We ran r2SCAN+rVV10 on orthorhombic CsSrCl3 (Pnma, No. 62) and found that its net moment is 0.0 μB/atom.
When K2ThI6 (P-31m, No. 162) is calculated with vdW-DF-cx, the density is 4.07 g/cm³ and the energy above competing phases is 36 meV/atom.